Crystal & System & Theory & Remark & Result \\
\hline
amorphous gallium zinc oxide with an atomic Ga:Zn ratio of 1:5 & O atom (bonded to 4 Zn; 2.88 Å from the defect) at an O vacancy holding one H (charge +1; as H on metal; the missing O was bonded to 2 Ga and 1 Zn; nearest metals Ga at 1.7 Å, Zn at 1.8 Å, Ga at 3.0 Å, Zn at 3.5 Å and Zn at 3.5 Å) & LAK on r²SCAN geometries & such values missed their lab check; a learned potential made the glass; includes a lasting rearrangement of the glass & ¹⁷O QCC (C_Q) 1.34 MHz \\
low-density amorphous InGaZnO4 (5.53 g/cm³) & Ga atom (bonded to 4 O; 3.39 Å from the defect) at interstitial H (charge -1; as a hydroxyl; nearest metals Zn at 2.4 Å, Zn at 2.5 Å, Zn at 2.6 Å, In at 3.3 Å and Ga at 3.4 Å) & DFT (r2SCAN) & not checked against measurements; a learned potential made the glass; it may ionize in a larger cell; metals trap two of the electrons, and in HSE06 such forms are almost never as stable as charge +1; includes a lasting rearrangement of the glass; without the cell's charged background, about 0.2 eV higher per unit of positive charge; with the core hole its sign may differ & Ga 1s binding energy shift without final-state effects, relative to the Ga average in the defect-free film 0.17 eV; initial-state Ga 1s core-level binding energy shift relative to the same atom in the defect-free structure -0.08 eV \\
subsurface interstitial H under the Mo(110) surface & the most weakly bound atom of an adsorbed layer of 10.7 H atoms/nm² (6 per cell), with the others left on the surface, most stable site up to 2.15 Å deep & rev-vdW-DF2 & - & vibrational wavenumber of H in the frozen host (lowest of its three modes) 1042 cm⁻¹; second lowest of the three H normal-mode frequencies in a rigid host 1412 cm⁻¹; H vib. freq. (fixed host, max. of 3 modes) 1443 cm⁻¹ \\
non-crystalline SiO2 with 4.1 surface OH groups per square nanometer & reaction O-H* + Si2H6 → O-SiH2(SiH3)* + H2, 1.45 nm² cell, gas at 10 Pa & transition-state theory on r²SCAN+rVV10 & this method missed its lab check on sticking probabilities; one patch of a glass that a learned potential made; the slab has a lower form & Arrhenius activation energy Ea with the adsorbed state as initial state, T = 250 °C 1.38 eV; log10 of the pre-exponential factor for the reaction from the adsorbed state in s⁻¹ at 250 °C 10.7; log10 k_fwd (k_fwd in s⁻¹, adsorbed reactant) at 250 °C -2.6; log kb (base 10, backward reaction, s⁻¹) at 250 °C -10.5; lg of the reactive collision probability at the surface at 250 °C -14.2 \\